Calculated properties

* Mg4ZnIn5 in P4/mmm: r2SCAN hyperbolic spectral bandwidth Δ(ħω) 0.00 eV, ⟨ε2^inter⟩ (800–2500 nm) 43
* rhombohedral SrMg2In4Al in No. 166: r2SCAN hyperbolic spectral bandwidth Δ(ħω) 0.00 eV, ⟨ε2^inter⟩ (800–2500 nm) 64
* orthorhombic V3W2Mo in No. 65: r2SCAN hyperbolic spectral bandwidth Δ(ħω) 0.00 eV, ⟨ε2^inter⟩ (800–2500 nm) 33
* monoclinic Pt2RhS6 in No. 12: r2SCAN+rVV10 hyperbolic spectral bandwidth Δ(ħω) 0.00 eV, ⟨ε2^inter⟩ (800–2500 nm) 10